## Ni3Ge (Fm-3m)
DFT (r2SCAN) results
absorption cross section per unit volume of a small sphere in water from 400 to 700 nm: 24 μm²/μm³
absorption cross section per unit volume of a small sphere in water from 700 to 1350 nm: 6.6 μm²/μm³

## MgVB3 (Cmcm)
DFT (r2SCAN) results
CIELAB lightness: 75
CIELAB a* (+ red, − green): 4
colour coordinate b*: 2
chroma (C*ab): 5

## BaGaSiH (P3m1, trigonal)
r2SCAN + spin-orbit coupling results
valence-band spin splitting Δv: 9 meV
spin splitting of the conduction band: 5 meV
spin-splitting parameter α of the conduction band: 0.31 eV Å

## C20H30F6FeP (C2/m, monoclinic)
hybrid DFT (HSE06) results
calculated smallest direct band-gap energy Eg,dir: 3.35 eV

## ZrTiCo (P4/nmm)
DFT (r2SCAN) results
absorption cross section per unit volume of a small sphere in water from 400 to 700 nm: 9.2 μm²/μm³
absorption cross section per unit volume of a small sphere in water from 700 to 1350 nm: 4.5 μm²/μm³

## C12H9BrClN3O4 (P-1, triclinic)
r2SCAN+rVV10 shifted to the HSE06 gap results
refractive index in the long-wavelength limit: 1.83
optical dielectric constant: 3.34
refractive index at a wavelength of 589 nm: 1.90
long-wavelength Δn: 0.306
birefringence Δn at 589 nm: 0.374
Abbe number: 13

## LaZnInTe3 (Cmcm, orthorhombic)
r2SCAN+rVV10 results
electron DOS effective mass: 0.99 m₀
conduction band effective density of states Nc at 300 K: 2.5e+19 cm⁻³
splitting between the lowest and second-lowest conduction bands: 0.00 eV
hole effective mass: 0.45 m₀
density-of-states mass md* for holes: 0.73 m₀
Nv at 300 K: 1.6e+19 cm⁻³

## HfTiRh6 (P4/mmm, tetragonal)
DFT (r2SCAN) results
cell volume per atom: 14.5 Å³ per atom

## V12MoAl3 (Pmmm)
DFT (r2SCAN) results
K: 165 GPa

## Y5Zn2Te (I4/mcm, tetragonal)
DFT (r2SCAN) results
calculated E_gap with SO coupling: 0.00 eV

## RbCaCrO4 (P21/m, monoclinic)
r2SCAN+U results
cell volume per atom: 17.0 Å³ per atom

## Co3InSnS2 (R-3m)
DFT (r2SCAN) results
plasma frequency: 1.00 eV
rms Fermi velocity ⟨v_F²⟩^(1/2): 2.07 ×10⁵ m/s
ρλ: 159 ×10⁻¹⁶ Ω m²
smallest intraband plasma frequency: 0.97 eV
maximum Drude plasma frequency: 1.01 eV
resistivity scaling figure of merit ρλ for the best axis: 143 ×10⁻¹⁶ Ω m²

## CuAlCr4Te8 (F-43m, cubic)
r2SCAN+rVV10 shifted to the HSE06 gap results
direct absorption coefficient at 589 nm: 35 per μm
limiting efficiency of a 0.5-micrometre-thick solar cell based on the direct absorption spectrum: 18.8 %

## KCoP3O9 (P-6c2, hexagonal)
hybrid DFT (HSE06) results
calculated VBM–CBM gap: 5.06 eV

## Sc3Ni7B2 (R-3m)
DFT (r2SCAN) results
absorption cross section per unit volume of a small sphere in water from 400 to 700 nm: 17 μm²/μm³
absorption cross section per unit volume of a small sphere in water from 700 to 1350 nm: 4.8 μm²/μm³

## Ag2ThF6 (Immm, orthorhombic)
DFT (r2SCAN) results
cell volume per atom: 15.7 Å³ per atom